Calculations on Co(CO)3(NO) adsorbed on Ir(111), with a quarter layer of O in fcc hollows (2×2) (coverage 0.98 per nm², intact) with r²SCAN+rVV10 (remark: partly dissociated, with a bond stretched by over 18%; at best metastable, as a reacted form is lower in r2SCAN+rVV10) yield a shortest interfacial Co-Ir bond, adsorbate Co to substrate Ir of 2.52 Å, a shortest interfacial C-Ir bond, adsorbate C to substrate Ir of 2.11 Å, a shortest interfacial O-Ir bond, adsorbate O to substrate Ir of 2.23 Å, a shortest interfacial N-Ir bond, adsorbate N to substrate Ir of 1.95 Å, a largest Co-N bond length change upon adsorption of 0.316 Å and a largest Co-C bond length change upon adsorption of 0.138 Å.